Computed values

Compound; Space group; observed; Functional; E_form [eV/atom]
Pd₈ScSb₂; C2/m; -; r2SCAN meta-GGA; -0.56
Ga₂InSc₈; Immm; -; r2SCAN meta-GGA; -0.35
MoBa₃O₆; R3̄; -; r2SCAN meta-GGA; -2.75
Sn₂PdLa₃; Pnma; -; r2SCAN meta-GGA; -0.94
NaKAs₃; Fmmm; -; r²SCAN+rVV10; -0.47
InMnF₄; P1̄; -; r²SCAN+U; -2.68
ZrGeTeSe₃; Cmc2₁; -; r²SCAN+rVV10; -0.85
Ag2MnV2Se6; C2/m; -; r2SCAN meta-GGA; -0.64
In₂KCs₃Cl₆; C2/m; -; r²SCAN+rVV10; -1.83
Cs2KDyCl6; Fm-3m; -; r²SCAN+rVV10; -2.54
Cs7Fe4Te8; Cc; -; r²SCAN+rVV10; -0.87
rock salt gadolinium arsenide; -; formation enthalpy = -74.4 kcal/mol, or -1.61 eV/atom (NaCl structure); r²SCAN+rVV10; -1.76
Al₅Pt₂La; Immm; -; r2SCAN meta-GGA; -0.97
CsNaZnS2; C2/c; -; r²SCAN+rVV10; -1.24
Rh₂Sc₂O₇; Fd3̄m; -; r2SCAN meta-GGA; -2.20
CoFeLaAs₂; I4̄m2; -; r2SCAN meta-GGA; -0.70
RbLuCoO3; Cmcm; -; r²SCAN+U; -2.36
WNiRh2; Pmmn; -; r2SCAN meta-GGA; -0.23
C₄H₄N₄O₈; P1̄; -; r²SCAN+rVV10; -0.15
Ni₂NaIO₆; R3; -; r²SCAN+U; -1.05
Zn₆NbZr₂; P6/mmm; -; r2SCAN meta-GGA; -0.25
AuMo₂Nb₃; P4/mmm; -; r2SCAN meta-GGA; -0.09
Na2TbInCl6; R3; -; r²SCAN+rVV10; -2.12
AlPd₆Hf; P4/mmm; -; r2SCAN meta-GGA; -0.76
YbAl2; Fd-3m; -; r2SCAN meta-GGA; -0.49
InCeTl₂Cl₆; P2₁/c; -; r²SCAN+U; -1.74
CuPd₄SrSb₂; R3̄m; -; r2SCAN meta-GGA; -0.52
hexagonal alpha-aluminium sulfide; -; formation enthalpy = -724 kJ/mol (single crystal, 298 K); r2SCAN meta-GGA; -1.24
V2W3Mo2; C2/m; -; r2SCAN meta-GGA; -0.09
HfZrS; C2/m; -; r2SCAN meta-GGA; -1.19
Sc₂Pr₂BaO₇; P4₂/mnm; -; r2SCAN meta-GGA; -3.64
zinc cadmium selenocyanate; I4̄; -; r2SCAN meta-GGA; 0.11